Mg3PAs (space group Cmme, orthorhombic) by HSE06 => calculated lowest direct bandgap 1.283 eV
TiVO4 (space group Cmmm, orthorhombic), +1% strain along [001], no Poisson relaxation by PBEsol => avg. NN distance rNN 1.927 Å, minimum first-shell distance around V 1.918 Å, distance from V to its farthest first-shell neighbor 1.938 Å
InGaSeTe (space group Cm, monoclinic), (100) in-plane biaxial strain of -1.5% by RPBE+D3 => calculated lowest direct bandgap 0.505 eV
Sn2ZrPtS4Se4, sheet, +1.5% uniaxial strain in its plane, at right angles to a shortest lattice vector by PBE0@PBE => electron affinity (EA) 5.05 eV
As2SeTe2 (space group R-3m, rhombohedral) by PBE+D4 => ΔHf -0.08 eV atom⁻¹
ordered Hf0.5Zr0.5N (space group P-6m2, hexagonal), (11-20) in-plane biaxial strain of +1.5% by PBE => lattice parameter along the a axis 3.201 Å, c 5.551 Å, D_calc 10.15 g cm⁻³, avg. NN distance rNN 2.284 Å, minimum first-shell distance around Zr 2.307 Å, distance from Zr to its farthest first-shell neighbor 2.339 Å
CoAl (space group R-3m, rhombohedral), nonmagnetic calculation by rSCAN => DOS near EF (about ±0.4 eV) 0.949 states/eV per atom
InGaAlP3 (space group P3m1, trigonal), [1-100], [0001] shear strain component = +1.2% by GFN1-xTB (tight binding) => strain energy 0.298 meV/atom, tangential stress 0.347 GPa